DFT results

r2SCAN+U run on orthorhombic F3 K2 Mn1 O4 S1 (Pbcn, No. 60) finished: mean field temperature = 57 K, Curie Weiss temperature = -57 K, magnon bandwidth = 7.3 meV, fastest magnon speed = 4.0 km/s
r²SCAN run on Rh6Sn5B2 (P-62m) finished: states at the Fermi level = 0.25 per eV per atom
r²SCAN run on monoclinic Cu1 O12 P4 Zn1 (C2/c, No. 15) finished: bulk modulus = 67 GPa
r²SCAN run on orthorhombic N3 Sr1 Zr2 (Immm, No. 71) finished: mean Bader charge (Sr) = 1.42 e, mean Bader charge (Zr) = 2.09 e, mean Bader charge (N) = -1.87 e
r2SCAN+rVV10 run on trigonal At2 Ce2 Pb1 (P-3m1, No. 164) finished: electron density of states mass = 1.2 m_e, effective density of conduction states at 300 K = 3.3e+19 per cm³, distance to the next conduction band of its spin = 0.00 eV, hole mass = 32 m_e, hole density of states mass = 19 m_e, effective density of valence states at 300 K = 2e+21 per cm³
r2SCAN+rVV10 run on C12H16Cl2CuN4O4 (P21/c) finished: distance to the next valence band of its spin = 0.00 eV, distance to the valence top of the other spin = 0.31 eV
r2SCAN+rVV10 run on monoclinic Bi4 Ni1 Pt1 (P2_1/c, No. 14) finished: volume = 24 Å³ per atom
r²SCAN run on orthorhombic Cr2 Se2 Te1 (Immm, No. 71) finished: mean interband ε2 from 800 to 2500 nm = 14